Calculations on the etch step (*O)2SiF2 + PF5(g) → (*O)SiF3 + *OPF4 (PF5 breaking the Si-O back bond; once the site has reacted with 1 HF) on α-cristobalite SiO2(101) with 4.9 single silanols per nm² (1.63 nm² cell) with r2SCAN+rVV10 (remark: charges from the smooth valence density) yield a Bader charge on the reacting Si in the TS of 3.29 e, a Bader charge on the reacting O in the TS of -1.55 e, a Bader charge on the reacting P in the TS of 3.83 e and a Bader charge on the reacting F in the TS of -0.81 e.